[MS-PBEl] C54 titanium digermanide, ε_biax = +0.5% in the (001) plane: density of states N(E) averaged over approximately EF ± 0.2 eV = 0.349 states/eV per atom, energy difference ΔE with respect to the unstrained lattice = 0.547 meV per atom, mean in-plane stress σ∥ (positive = tensile) = 1.298 GPa
[DFT (r2SCAN)] ZrRhNiCu in Pmmm, uniaxial strain ∥ [001]: +1.5%: density of states N(E) averaged over approximately EF ± 0.2 eV = 0.258 states/eV per atom, ⟨vF⟩ = 3.262 10⁵ m/s, energy difference ΔE with respect to the unstrained lattice = 1.559 meV per atom, uniaxial stress (tension positive) = 2.575 GPa
[TM] Sc₂RuPd in Fm3̄m: density of states N(E) averaged over approximately EF ± 0.2 eV = 0.369 states/eV per atom, ⟨vF⟩ = 4.892 10⁵ m/s
[MS2] MgZr₃N in Pmmm, pressurized to 12 GPa: density of states N(E) averaged over approximately EF ± 0.2 eV = 0.585 states/eV per atom
[DFT (r2SCAN)] MgYIr₂Ge₂ in P3̄m1: density of states N(E) averaged over approximately EF ± 0.2 eV = 0.396 states/eV per atom
[DFT (r2SCAN)] V₃Te in Pm3̄n: density of states N(E) averaged over approximately EF ± 0.2 eV = 0.625 states/eV per atom, Voigt–Reuss–Hill shear modulus = 106.2 GPa, isotropic Young's modulus in the Voigt–Reuss–Hill (VRH) scheme = 268.7 GPa, single-crystal elastic constant C11 = 365.2 GPa, single-crystal elastic constant C12 = 103.5 GPa, single-crystal elastic constant C44 = 92.30 GPa
[r2SCAN+D3(BJ)] Hf₂TiSe₄Te₂ in P3m1: density of states N(E) averaged over approximately EF ± 0.2 eV = 0.219 states/eV per atom
[DFT (LDA)] NiAu3 in P4/mmm: density of states N(E) averaged over approximately EF ± 0.2 eV = 0.510 states/eV per atom, ⟨vF⟩ = 5.759 10⁵ m/s